Computed values

Calculations on an In atom (neighbours O at 2.07, 2.10, 2.11, 2.12 and 2.39 Å; nearest metal Ga at 3.08 Å; 6.15 Å from the defect) at an O vacancy holding one H (charge 0; as H on metal; the missing O was bonded to 3 Ga; nearest metals Ga at 1.8 Å, Ga at 2.0 Å, Ga at 2.7 Å, Ga at 3.1 Å and Ga at 3.4 Å) in amorphous In-Ga oxide (In:Ga = 1:5) with LAK on r2SCAN geometries (remark: a learned potential made the glass; this form is never the stable one in HSE06) yield a local s spin magnetization inside the PAW sphere of 0.005 electrons, a p spin population ρp inside the atom's PAW sphere of -0.001 electrons and a local d spin magnetization in the PAW sphere of 0.001 electrons. Calculations on an O atom (neighbours Zn at 1.88 Å (which has 2 O), Zn at 2.01 Å (3 O), Ga at 2.05 Å (5 O), Zn at 2.23 Å (4 O); 2.55 Å from the defect) at an O vacancy holding one H (charge 0; as H on metal; the missing O was bonded to 4 Zn; nearest metals Zn at 1.8 Å, Zn at 1.8 Å, Zn at 2.2 Å, Zn at 2.7 Å and Zn at 3.3 Å) in a-Ga-Zn-O (cation ratio Ga:Zn = 1:5) with HSE06 on r2SCAN geometries (remark: a learned potential made the glass; it may ionize in a larger cell; this form is never the stable one in HSE06) yield a local s spin magnetization inside the PAW sphere of 0.007 electrons and a p spin population ρp inside the atom's PAW sphere of 0.056 electrons.